Simulation summary

Compound & Space group & Case & Theory & Result \\
\hline
AlZn$_3$Ca$_3$(1 0 0) slab & Cmcm & AlZn3Ca3 termination above AlZn3Ca3 & r²SCAN & Δz of surface Ca (positive away from the slab center) 0.15 Å; Δz of surface Zn (positive away from the slab center) -0.01 Å; Δz of surface Al (positive away from the slab center) 0.03 Å \\
Ru$_6$Nb$_7$B$_8$(11$\bar{2}$0) slab & P6/m & Nb (out of NbB) termination above Nb, B (out of NbB) and Ru & r²SCAN & Δz of surface Nb (positive away from the slab center) -0.30 Å \\
SnCa$_3$S$_4$(1 1 1) slab & P4/mmm & a half layer of SnS termination above CaS & r²SCAN & Δz of surface Sn (positive away from the slab center) 0.09 Å; Δz of surface S (positive away from the slab center) 0.06 Å \\
HfSc$_2$N$_2$(0001) slab & R$\bar{3}$m & Sc termination above N & r²SCAN & Δz of surface Sc (positive away from the slab center) -0.02 Å \\
BaY2ZnO5 & Pnma & (011) surface, ending in Zn over O & r²SCAN & Δz of surface Zn (positive away from the slab center) -0.40 Å \\
AlGaO$_3$(0 1 0) slab & Pna2$_1$ & a half layer of O termination above a half layer of O, Al, Ga$_2$AlO$_3$, O, O, Ga$_2$AlO$_3$, Al and 2 O & r²SCAN & Δz of surface O (positive away from the slab center) 0.12 Å \\
NiNb$_4$Si(0 0 1) slab & P4/mcc & a half layer of NiSi termination above 4 Nb & r²SCAN & Δz of surface Ni (positive away from the slab center) -0.08 Å; Δz of surface Si (positive away from the slab center) -0.11 Å \\
WSr$_2$O$_5$(1 0 1) slab & Pnma & 2 O termination above Sr & r²SCAN & Δz of surface O (positive away from the slab center) -0.08 Å \\
Cu$_2$SrSi(10$\bar{1}$1) slab & R$\bar{3}$m & a half layer of Sr termination above Cu & r²SCAN & Δz of surface Sr (positive away from the slab center) -0.11 Å \\
Ga$_2$Pu(10$\bar{1}$1) slab & P6/mmm & Ga termination above Pu & r²SCAN & Δz of surface Ga (positive away from the slab center) -0.15 Å \\
Sn$_2$Zn$_3$Ru$_2$(1 0 1) slab & Pnma & Zn termination above Ru & r²SCAN & Δz of surface Zn (positive away from the slab center) -0.51 Å \\
GaIrS & Pmn21 & (010) surface, ending in S over Ir & r²SCAN & Δz of surface S (positive away from the slab center) 0.14 Å \\
PtRhSr(1 0 1) slab & Imma & a half layer of Rh termination above Sr & r²SCAN & Δz of surface Rh (positive away from the slab center) -0.22 Å \\
YbAg & Pm-3m & (100) surface, ending in half a plane of Ag over Yb & r²SCAN & Δz of surface Ag (positive away from the slab center) -0.13 Å \\
BiMgVO5 & P21/c & (10-2) surface, ending in half a plane of O over half a plane of O and Mg & r²SCAN & Δz of surface O (positive away from the slab center) -0.17 Å \\
YGa6 & P4/nbm & (001) surface, ending in half a plane of Y over Ga & r²SCAN & Δz of surface Y (positive away from the slab center) -0.24 Å \\
ordered Cd$_{0.125}$Zn$_{0.875}$Se(1 0 0) slab & F$\bar{4}$3m & a half layer of Zn termination above 4 Se & r²SCAN & Δz of surface Zn (positive away from the slab center) -1.21 Å \\
Ga$_2$Ta$_3$(2 1 1) slab & P4/mbm & a half layer of Ta termination above Ta and 2 Ga & r²SCAN & Δz of surface Ta (positive away from the slab center) -0.46 Å \\
Ir$_8$Mn(1 1 0) slab & I4/mmm & 3 Ir termination above MnIr$_2$ & r²SCAN & Δz of surface Ir (positive away from the slab center) -0.10 Å \\
WMo3 & P4/mmm & (110) surface, ending in WMo3 over WMo3 & r²SCAN & Δz of surface W (positive away from the slab center) -0.12 Å; Δz of surface Mo (positive away from the slab center) -0.08 Å \\
IrEu$_2$LiO$_6$(0 1 0) slab & P2$_1$/c & O termination above O & r²SCAN & Δz of surface O (positive away from the slab center) -0.15 Å \\
BaYZn3GaO7 & P63mc & (10-10) surface, ending in half a plane of O over BaYZn & r²SCAN & Δz of surface O (positive away from the slab center) -0.24 Å \\
dittmarite-type KNiPO$_4$·H$_2$O(1 1 0) slab & - & H (out of KH) termination above O, H, O, K (out of KH) and Ni & r²SCAN+U & Δz of surface H (positive away from the slab center) 0.63 Å \\
Co2Pt & C2/m & (100) surface, ending in CoPt over 2 Co & r²SCAN & Δz of surface Pt (positive away from the slab center) -0.01 Å; Δz of surface Co (positive away from the slab center) -0.18 Å \\
Pd$_5$LaSi$_2$(1 0 3) slab & Immm & Si termination above 2 Pd & r²SCAN & Δz of surface Si (positive away from the slab center) -0.09 Å \\
CoZn13 & C2/m & (001) surface, ending in half a plane of Zn over Zn and 2 Zn & r²SCAN & Δz of surface Zn (positive away from the slab center) -0.10 Å \\
CuSiF$_6$·4H$_2$O(0 1 0) slab & P2$_1$/c & H termination above H and O & r²SCAN+rVV10 & Δz of surface H (positive away from the slab center) -0.77 Å \\
C$_{24}$H$_{22}$Na$_2$O$_{12}$P$_4$(0 0 1) slab & P$\bar{1}$ & Na termination above O & r²SCAN+rVV10 & Δz of surface Na (positive away from the slab center) -0.33 Å \\
Ni$_3$Mo$_2$O$_{11}$Te(1 1 $\bar{1}$) slab & C2/m & O termination above O and O & r²SCAN+U & Δz of surface O (positive away from the slab center) 0.03 Å \\
Ru$_2$InO$_6$(0001) slab & P$\bar{3}$m1 & In termination above 3 O & r²SCAN & Δz of surface In (positive away from the slab center) -0.08 Å \\
Au$_2$BaSiSe$_4$(0 1 0) slab & I222 & 2 Se termination above BaAu$_2$Si & r²SCAN+rVV10 & Δz of surface Se (positive away from the slab center) 0.08 Å \\
AuBa(1 0 0) slab & Pnma & Au termination above Ba & r²SCAN & Δz of surface Au (positive away from the slab center) -0.37 Å \\